DFT results

With r²SCAN, we obtain for Ge-doped Si(001) with −2% applied strain in Se ambient (Δμ_Se = −0.17 eV) a surface free energy of 0.512 J m-2, a potential for clearing of -1.01 eV, a distance from a phase boundary of 0.84 eV and an energy change upon segregation ΔE_seg of -0.0128 eV.
With LDA, we obtain for Si-doped Ge(001) with −3% applied strain in Sb ambient (Δμ_Sb = −0.45 eV) a surface free energy of 0.870 J m-2, a mean surface stress τ of 0.00273 N/m, a distance from a phase boundary of 0.19 eV and an energy change upon segregation ΔE_seg of 0.0532 eV.